{"formula": "hexagonal In3La3Pt2", "sg": "P-62m", "xc": "r2SCAN", "average volume per atom [Å3/atom]": 26.5}